{"formula": "TiBr2I", "sg": "Ama2", "case": "neutral Ti vacancy, 32-atom cell", "xc": "optB88-vdW", "remark": "doubtful", "net spin magnetic moment per cell [Bohr magnetons]": 0.440}
{"formula": "GaAl₂BN₄", "sg": "I-4", "case": "germanium incorporated on the gallium sublattice, site fraction 1/5", "xc": "r²SCAN", "unit cell dimension a [Å]": 4.241, "lattice constant c [Å]": 8.338, "average distance from the impurity site to the 4 nearest atoms [Å]": 1.875, "relative change in volume per atom [%]": 0.046}
{"formula": "Na4TiO4", "sg": "P-1", "case": "neutral Na vacancy (site 2 of 4), 36-atom cell, from the pure elements", "xc": "HSE06", "remark": "doubtful: it includes the strain energy of another functional's geometry", "formation energy [eV]": 4.35}
{"formula": "Ta₇Nb", "sg": "I4/mmm", "case": "(1 0 0) surface plane, t_film = 11.6 Å", "xc": "PBEsol", "electronic DOS in a window of about ±0.2 eV centered on the Fermi energy [states/eV per atom]": 1.370}
{"formula": "TiNb₃", "sg": "P4/mmm", "xc": "HSE06", "ΔH_f [eV/atom]": 0.07}
{"formula": "TaIr", "sg": "Pmma", "case": "copper incorporated on the tantalum sublattice (site 2 of 2), site fraction 1/12", "xc": "SevenNet-l3i5 (machine-learned potential)", "energy of substitution [eV]": 0.62}
{"formula": "cubic zinc peroxide", "xc": "HSE06", "atomic volume [Å³/atom]": 9.8}
{"formula": "Y2Ge3N4O3", "sg": "P-421m", "case": "(100) surface, 7.8 Å film", "xc": "HSE06", "surface energy γ [J m-2]": 2.03}